compound  space group  system  theory  remark  result
HfPtPb  F-43m  on the lattice of HfNiPb  r2SCAN  -  average nearest-neighbor distance 2.665 Å; mean Pt-site bond distance (CN = 8) 2.665 Å
L12 AlCu3  Pm-3m  at 3 GPa  SCAN  -  density of electronic states g(E) within roughly 0.2 eV on either side of the Fermi level 0.283 states/eV per atom; Fermi-surface average of v_F 11.24 10⁵ m/s
GaAl2P2As  I-4m2  -  PET-OMAD-S (machine-learned potential)  -  K_0 76 GPa
CsSrGaCl6  P312  -  PBEsol  -  formation energy -1.8 eV/atom
Ir2SnPb3  Pn-3m  +4.5% shear strain between [001] and [110]  GAM  doubtful: the k-mesh, or the interpolation on it, may be too coarse; without LO-TO splitting  highest optical phonon frequency at Γ 121 1/cm
AgBC4N4  P-43m  -1% uniaxial strain along [001]  PBEsol  without LO-TO splitting  highest optical phonon frequency at Γ 2270 1/cm
Mg2Cd3Te5  R3m  -1% biaxial strain in the (10-10) plane  PET-OMat-S+D3(BJ) (machine-learned potential)  -  energy difference ΔE with respect to the unstrained lattice 1.042 meV/atom; mean in-plane stress (negative in compression) -0.507 GPa
BaMgIn2Ge  Imm2  -  PET-OMat-S (machine-learned potential)  -  V/N 28 A^3/atom